Calculated properties

Mo2W2TlNa2O12 [Cm] was studied in r²SCAN (remark: the magnetic order is undecided), where its net spin moment equals 0.16 Bohr magnetons per atom.
Within r²SCAN, HgPbO3 [P6_3/mmc] is found to have a cell volume per atom of 21.8 Å3/atom.
Within r²SCAN, Tl2Ag2HgZn3As4Se12 [C2] is found to have a density of 5.91 g/cc, an energy above the convex hull of competing phases of -4 meV atom⁻¹ and a cohesion energy of 2.75 eV/atom.
AcHO [F-43m] was studied in r²SCAN, where its density equals 7.88 g/cc, its energy above the convex hull of competing phases equals 13 meV atom⁻¹ and its cohesion energy equals 5.25 eV/atom.